First-principles data

[RPBE] nickel at the Σ5 [001](310) symmetrical tilt grain boundary in fcc copper, 1.24 solute atoms per nm² (remark: the same calculation in r2SCAN missed its lab check; the solute's site lies off the boundary plane): segregation energy from its most stable site in bulk Cu (negative if bound) (most stable site) = 0.00 eV